First-principles data

With r2SCAN+rVV10, we obtain for a TiAuAl(110) slab (I4mm) (film thickness 8.3 Å) a DOS near EF (about ±0.2 eV) of 0.847 states/eV per atom. Calculations on a WFePt2(100) slab (I4/mmm) (film thickness 5.7 Å) with HSE06 hybrid DFT yield a DOS near EF (about ±0.2 eV) of 0.401 states/eV per atom, a spin polarization near EF of -20.86 % and a highest spin magnetic moment among all atomic sites of 3.521 μB. Calculations on a Sn2HgBi2(100) slab (P-1) (film thickness 8.8 Å) with DFT (PBEsol) (remark: doubtful) yield a DOS near EF (about ±0.2 eV) of 0.464 states/eV per atom. With HSE06 hybrid DFT, we obtain for a Ta2VW3(110) slab (P4/mmm) (film thickness 8.9 Å) a DOS near EF (about ±0.2 eV) of 0.705 states/eV per atom.